| compound | theory | remark | eWF [eV] |
|---|---|---|---|
| Ru₃Al in contact with a-ZrO₂ | DFT-r2SCAN | a learned potential made the glass; this method failed a lab check: effective work function on HfO₂ | 4.207 |
| Y₃Zr in contact with a-ZrO₂ | DFT-r2SCAN | a learned potential made the glass; this method failed a lab check: effective work function on HfO₂ | 3.624 |
| crystalline Zr₃Lu in contact with a-ZrO₂, with 4.5 O/nm² at the interface | DFT-r2SCAN | a learned potential made the glass; this method failed its lab check | 3.386 |
| CrFe in contact with a-ZrO₂ | DFT-r2SCAN | a learned potential made the glass; this method failed a lab check: effective work function on HfO₂ | 4.255 |